Calculated properties

formula & system & functional & remark & result \\
\hline
freestanding (101)-oriented nonpolar Pbcn HfO$_2$ thin film with a thickness of 8 cation layers & orientation given for a 4.9 × 5.7 × 5.2 Å bulk cell, each surface carrying 2 adsorbed H$_2$O per 41 Å² & LDA on r2SCAN+rVV10 geometries & not checked against measurements & energy measured from the monoclinic (P21/c) bulk and a reservoir of free H$_2$O at 0 K 254.3 meV per cation; relative energy of the parent bulk polymorph, referenced to bulk monoclinic P21/c 184.9 meV per cation \\
freestanding (010)-oriented nonpolar Pbcn ZrO$_2$ thin film with a thickness of 6 cation layers & orientation given for a 5.0 × 5.6 × 5.2 Å bulk cell, each surface carrying 2 adsorbed H$_2$O per 26 Å² & HSE06 on r2SCAN+rVV10 geometries & not checked against measurements; the Pbcn crystal isn't quite a minimum; it may have no barrier to the lower form; only metastable & energy measured from the monoclinic (P21/c) bulk and a reservoir of free H$_2$O at 0 K 114.7 meV per cation \\